Rh (Fm-3m), neutral Rh vacancy by PBEsol on r2SCAN geometries (remark: not checked against measurements) => formation energy 2.17 eV
CH$_{2}$C(C)CCCH adsorbed on the Ru (10-15) facet by RPBE//rev-vdW-DF2 (remark: the same calculation in rev-vdW-DF2 missed its lab check) => formation energy with CH$_{4}$(g) and H$_{2}$(g) as reference states 7.98 eV
Si-terminated C49-TiSi$_{2}$(021) slab (cell edges a < c < b) with adsorbed CH$_{3}$C by r2SCAN+rVV10//rev-vdW-DF2 (remark: the same calculation in rev-vdW-DF2 missed its lab check) => formation energy with CH$_{4}$(g) and H$_{2}$(g) as reference states 1.53 eV
SiF adsorbed on the Si-terminated NbSi$_{2}$(10-12) surface by rev-vdW-DF2 (remark: this method missed its lab check) => formation energy w.r.t. HF(g) + SiH$_{4}$(g) + H$_{2}$(g) -1.89 eV
a-In-Ga-Zn-O (In:Ga:Zn = 3:1:2) containing an O_i defect, at a site where it rests at charge 0 as a peroxide ion, with O bonded to Ga at 1.95 Å, Zn at 2.38 Å, and O bonded to Zn at 1.98 Å, In at 2.40 Å, In at 2.50 Å, Fermi level at the conduction band minimum, against ½O2 by HISS (remark: a learned potential made the glass; not checked against measurements, and a related check on crystals missed; one site in one model; includes a lasting rearrangement of the glass) => formation energy in charge state -2 -1.61 eV
Ir(CH$_{2}$CHCH$_{2}$)(CH$_{2}$CHCH) adsorbed on Si-terminated IrSi(011) (axes b < a < c) by optB88-vdW//rev-vdW-DF2 (remark: the same calculation in rev-vdW-DF2 missed its lab check) => E$_{form}$ (ref. Ir(s), CH$_{4}$(g), H$_{2}$(g)) 5.22 eV
Al* on Mo(111) by r2SCAN+rVV10//rev-vdW-DF2 (remark: the same calculation in rev-vdW-DF2 missed its lab check) => formation energy relative to the Al bulk phase -1.51 eV
Al(N(CH3)2)2Cp adsorbed on Al-terminated RuAl(100) by optB88-vdW//rev-vdW-DF2 (remark: the same calculation in rev-vdW-DF2 missed its lab check) => energy of formation from gaseous Al(N(CH$_{3}$)$_{2}$)2Cp -3.21 eV, formation energy (reference phases: Al(s), CH$_{4}$(g), NH$_{3}$(g), H$_{2}$(g)) 5.70 eV
SiCl3 adsorbed on Si-terminated ZrSi2(021) (axes c < a < b) by rev-vdW-DF2 (remark: this method missed its lab check) => formation energy w.r.t. HCl(g) + SiH$_{4}$(g) + H$_{2}$(g) -3.53 eV
a-In-Ga-Zn-O (In:Ga:Zn = 1:4:1) containing an O_i defect, at a site where it rests at charge 0 as a peroxide ion, with O bonded to Ga at 2.06 Å, In at 2.26 Å, Zn at 2.29 Å, and O bonded to Ga at 1.97 Å, In at 2.17 Å, Fermi level at the conduction band minimum, against ½O2 by DFT (r2SCAN) (remark: a learned potential made the glass; not checked against measurements, and a related check on crystals missed; one site in one model) => formation energy in charge state 0 0.87 eV, formation energy in charge state -2 -0.93 eV
Co(CH3N(CH2)CH2CH2N(CH3)CH3)Cl2 adsorbed on Al/Co-terminated CoAl(110) by optB88-vdW//rev-vdW-DF2 (remark: the same calculation in rev-vdW-DF2 missed its lab check) => formation energy referenced to solid Co and gas-phase CH$_{4}$, NH$_{3}$, HCl and H$_{2}$ 3.05 eV
an interstitial H2 molecule in amorphous InGaZnO4 of low density (4.75 g/cm³), mean over sites beside voids, Fermi level at the conduction band minimum, against H2 gas by hybrid DFT (HSE06) (remark: a learned potential made the glass; not checked against measurements) => formation energy of molecular H$_{2}$ (q = 0) -0.09 eV